DFT results

compound & case & functional & remark & result \\
\hline
InGaZnO4 (amorphous, low density, 4.75 g/cm³) & O atom (bonded to 2 In and 1 Ga; 2.95 Å from the defect) at interstitial H (charge -1; as a hydroxyl; nearest metals Ga at 2.4 Å, Zn at 2.7 Å, In at 2.7 Å, In at 2.9 Å and Ga at 2.9 Å) & DFT (r2SCAN) & such values missed their lab check; a learned potential made the glass; it may ionize in a larger cell; metals trap two of the electrons, and in HSE06 such forms are almost never as stable as charge +1; the sign means little, as η is near 1 & quadrupole coupling C_Q of ¹⁷O -4.30 MHz; field-gradient asymmetry η 0.99 \\
amorphous In-Ga-Zn-O (In:Ga:Zn = 4:1:1) & O atom (bonded to 3 In at 2.02 to 2.20 Å), defect-free, melt-quenched sample 1 & r2SCAN with semicore states & such values missed their lab check; a learned potential made the glass & quadrupole coupling C_Q of ¹⁷O 5.52 MHz \\
amorphous In-Ga-Zn-O (In:Ga:Zn = 10:1:1) & O atom (bonded to 3 In and 1 Zn; 3.31 Å from the defect) at an O vacancy (charge +2; the missing O was bonded to 4 In; nearest metals In at 2.1 Å, In at 2.4 Å, In at 2.6 Å, In at 2.6 Å and Zn at 3.4 Å) & LAK on r2SCAN geometries & such values missed their lab check; a learned potential made the glass & quadrupole coupling C_Q of ¹⁷O 2.00 MHz \\
amorphous In-Ga-Zn-O (In:Ga:Zn = 3:1:2) & O atom (bonded to 2 In and 2 Zn at 1.96 to 2.23 Å), defect-free, melt-quenched sample 3 & r2SCAN with semicore states & such values missed their lab check; a learned potential made the glass & quadrupole coupling C_Q of ¹⁷O -2.10 MHz \\
amorphous gallium-zinc oxide (1:5 Ga:Zn) & O atom (bonded to 1 Ga and 3 Zn at 1.86 to 2.10 Å), defect-free, melt-quenched sample 2 & r2SCAN with semicore states & such values missed their lab check; a learned potential made the glass & quadrupole coupling C_Q of ¹⁷O -3.90 MHz \\
amorphous In-Ga-Zn-O (In:Ga:Zn = 4:2:3) & O atom (bonded to 1 In and 2 Zn; 2.61 Å from the defect) at interstitial H (charge -1; as H on metal; nearest metals Zn at 1.7 Å, In at 2.0 Å, Zn at 2.4 Å, Ga at 3.2 Å and In at 3.2 Å) & LAK on r2SCAN geometries & such values missed their lab check; a learned potential made the glass; usually not the lowest form at this charge & quadrupole coupling C_Q of ¹⁷O 3.61 MHz \\
amorphous In-Ga-Zn-O (In:Ga:Zn = 1:3:6) & O atom (bonded to 1 Ga and 3 Zn at 1.91 to 2.11 Å), defect-free, melt-quenched sample 4 & DFT (r2SCAN) & such values missed their lab check; a learned potential made the glass & quadrupole coupling C_Q of ¹⁷O -2.79 MHz; field-gradient asymmetry η 0.75 \\
amorphous indium-zinc oxide (1:1 In:Zn) & O atom (bonded to 3 In and 1 Zn; 2.43 Å from the defect) at interstitial H (charge -1; as H on metal; nearest metals In at 1.8 Å, In at 2.0 Å, In at 2.9 Å, In at 2.9 Å and In at 3.0 Å) & DFT (r2SCAN) & such values missed their lab check; a learned potential made the glass; usually not the lowest form at this charge; the sign means little, as η is near 1 & quadrupole coupling C_Q of ¹⁷O -1.48 MHz; field-gradient asymmetry η 0.92 \\